At the LDA+SOC level, PdPt3Se8 (R-3, no. 148) shows a calculated band gap of 0.00 eV.